the loss of one H atom from adsorbed SiH2F to the Mo(321) surface, leaving SiHF* and H* was studied in RPBE//rev-vdW-DF2 (remark: not checked against measurements), where its surface reaction energy ΔE, each adsorbate in its own cell equals -0.39 eV.
The reaction OH* + MeSO3H → O3SMe* + H2O (MeSO3H = methanesulfonic acid) on amorphous SiO2 with 4.1 OH per nm² (1.45 nm² cell) was studied in optB88-vdW//r²SCAN+rVV10 (remark: not checked against measurements; one patch of a glass that a learned potential made; the slab has a lower form), where its reaction energy from the separated reactants to the adsorbed products equals -0.83 eV, its energy of the separated products relative to the separated reactants equals -0.44 eV and its gaseous product desorption energy equals 0.39 eV.
the elementary step CH2CH* → C2H2* + H* on β-Mo2N(001) (Mo/N termination) was studied in RPBE//rev-vdW-DF2 (remark: not checked against measurements), where its surface reaction energy ΔE, each adsorbate in its own cell equals 0.02 eV.
Within RPBE//rev-vdW-DF2, the reaction CH3Cl* → CH3* + Cl* on Ni(111) (remark: not checked against measurements) is found to have a surface reaction energy ΔE, each adsorbate in its own cell of -1.05 eV.
SiH2I2(a) → SiH2I(a) + I(a) on Si-terminated t-MoSi2(112) predosed to a coverage of 12.1 O atoms/nm² (1.24 nm² cell) was studied in RPBE//rev-vdW-DF2 (remark: not checked against measurements; the surface itself rearranges; the layer has a lower arrangement that the search missed; may include a further rebuilding of the surface), where its surface reaction energy ΔE, each adsorbate in its own cell equals 0.02 eV.
Within rev-vdW-DF2//r²SCAN+rVV10, the reaction Ru(tmm)(CO)3 → Ru(tmm)(CO)2* + CO* (Ru(tmm)(CO)3 = tricarbonyl(trimethylenemethane)ruthenium) at a full inhibitor layer of pentanenitrile (bound by BuCN → C5H8N* + ½ H2; 2.5 per nm²) on bare Ru(0001) (1.57 nm² cell) (remark: not checked against measurements; the inhibitors move aside, over an unknown barrier) is found to have a reaction energy from the separated reactants to the adsorbed products of -0.48 eV.
Within r²SCAN+rVV10//rev-vdW-DF2, the cyclo[C(CH2CH3)(SiH)CHCHCHCH](ad) → C2H5C5H4(ad) + SiH(ad) step on the mixed Ru/Si termination of CsCl-type RuSi(110) (remark: not checked against measurements) is found to have a surface reaction energy ΔE, each adsorbate in its own cell of 0.25 eV.
Within rev-vdW-DF2, cyclo[CCCH2CHCCHCHCH2]* + * → cyclo[CCCH2CHCCCHCH2]* + H* over Rh(211) (remark: not checked against measurements) is found to have a surface reaction energy ΔE, each adsorbate in its own cell of -0.33 eV.